Q: What does PBEsol give for the band of the bend of SiH bonded to four Si (2 modes per cell) at the reacting site after the step SiH4(g) → SiH3* + H* (at an adatom and the nearest rest atom (bare Si and bare Si)) on clean Si(111)-2×2 with adatoms (cell covering 1.5 square nanometres) (remark: not checked against measurements; the product may have lower forms)?
A: The per-cell infrared absorption intensity for light polarized normal to the surface is 0.0 km/mol.

Q: What does rev-vdW-DF2 give for the band of the bend of OH bonded to Si (one mode per cell) at the reacting site after the step O-HfCl3* + H2S → O-HfCl2(SH)* + HCl (earlier: HfCl4 binds at O-H and loses Cl as HCl) on OH-terminated α-cristobalite SiO2(101) with 4.9 single Si-OH groups per nm² (cell covering 1.6 square nanometres) (remark: not checked against measurements; the product may have lower forms)?
A: The per-cell infrared absorption intensity for light polarized normal to the surface is 9.9 km/mol.